Q: What does DFT-PBEsol give for ordered Hf₀.₅Ti₀.₅NbCN [P4/mmm, tetragonal]?
A: The enthalpy of formation is -1.21 eV atom⁻¹.

Task: estimate the DFT-r2SCAN result for Ni₃Be₂Si₄ [Imm2, orthorhombic].
Answer: modulus of rigidity 47 GPa and elastic modulus 129 GPa

Q: What does r²SCAN with independent particles and HSE06's gap give for bixbyite Sc₂O₃ (gap: HSE06, wavelength: 589, thickness: 500)?
A: The difference in optical absorption threshold between polarizations is 0.00 eV, the linear absorption coefficient at a wavelength of 589 nm is 0.00 per μm, the photovoltaic efficiency limit for an absorber thickness of 500 nm is 0.0 %, the independent-particle electronic dielectric constant is 3.91 and the Abbe's number is 41.5.
As measured, it has an electronic permittivity of 3.96 (square of refractive index).

Q: What does DFT-r2SCAN give for NaBa₃Hf₂Nb₂O₁₂ [P4̄m2, tetragonal]?
A: The modulus of rigidity is 101 GPa and the elastic modulus is 256 GPa.

Q: What does DFT-r2SCAN give for tetragonal Cu₂S (temperature: 600, carriers: holes, doping: 19)?
A: The longitudinal elastic modulus (AMSET input) is 146 GPa.

Q: What does Boltzmann equation in r²SCAN give for Cu2ZnSiSeS3 [Cm]?
A: The fraction of the phonon thermal conductivity carried by interband tunneling at room temperature (r2SCAN BTE) is 1.75 %, the lattice thermal conductivity anisotropy ratio κ_max/κ_min at room temperature (BTE, r2SCAN) is 1.15, the lattice thermal conductivity along the least conductive direction at room temperature (r2SCAN) is 6.40 W/(m K), the mean fractional phonon linewidth at room temperature from r²SCAN Boltzmann transport calculations is 2.47 % and the r2SCAN BTE lattice thermal conductivity at room temperature, averaged over x, y and z is 6.72 W/(m K).

Task: estimate the DFT-r2SCAN result for ordered Hg₀.₄Zn₀.₆S [C2, monoclinic].
Answer: high-frequency dielectric constant ε∞ (r2SCAN) 6.61

Task: estimate the strained cells' stresses (r²SCAN) result for CaAl2Si2-type BaMg₂As₂ (temperature: 300, bands: hse06, carriers: holes, doping: 19).
Answer: longitudinal elastic modulus (AMSET input) 98 GPa